Computed values

- clean RuAl(110), surface Ru atom (bonded to 2 H, 6 Al and 4 Ru, and to B of the adsorbate; 0.3 Å above the adsorbate-free surface's top heavy atom) beside intact adsorbed B2H6, adsorbate coverage of 1.00 per nm²: RPBE ΔSCF on r2SCAN+rVV10 geometries (remark: its lab check passed, but had no case like this; its calibration, in a metal, may not carry over; at best metastable, as a reacted form is lower) Ru 3d5/2 binding energy (referenced to the Fermi level, calibrated to one measured line) 279.15 eV
- pristine tungsten (110) substrate, Ru atom (bonded to 6 C, and to 3 W of the surface) of intact adsorbed Ru(EtCp)2, adsorbate coverage of 0.88 per nm²: PBEsol ΔSCF on r2SCAN+rVV10 geometries (remark: its lab check passed, but had no case like this; partly dissociated, with a bond stretched by over 18%; its calibration, in a metal, may not carry over; less sure for a transition metal in a compound) Ru 3d5/2 binding energy (referenced to the Fermi level, calibrated to one measured line) 279.73 eV
- bare Ru(0001), surface Ru atom (bonded to 9 Ru, and to B and Cl of the adsorbate; 0.1 Å above the adsorbate-free surface's top heavy atom; one of 2 alike) beside reacted BCl3 (split into BCl2 (on Ru) and Cl (on Ru)), coverage 0.99 per nm²: r2SCAN ΔSCF on r2SCAN+rVV10 geometries (remark: its lab check passed, but had no case like this; other products may be lower) Ru 3d5/2 binding energy (referenced to the Fermi level, calibrated to one measured line) 279.78 eV, ΔEB(Ru 3d5/2) relative to the substrate line -0.22 eV, Ru 3d5/2 initial-state shift vs. the substrate line -0.20 eV, Ru 3d5/2 final-state shift vs. the substrate line -0.02 eV
- bare Cu(111), Ru atom (bonded to 4 O, and to Cu of the surface) of intact adsorbed RuO4, coverage 1.14 per nm²: RPBE ΔSCF on r2SCAN+rVV10 geometries (remark: its lab check passed, but had no case like this; its calibration, in a metal, may not carry over; less sure for a transition metal in a compound) Ru 3d5/2 binding energy (referenced to the Fermi level, calibrated to one measured line) 281.43 eV